Calculated properties

MgPbZnSe3 in P63mc, at 6 GPa
functional: AM05
hole eff. mass (directional harmonic avg.): 0.529 m₀

Al7P5As2 in #160
functional: mTASK
hole eff. mass (directional harmonic avg.): 0.470 m₀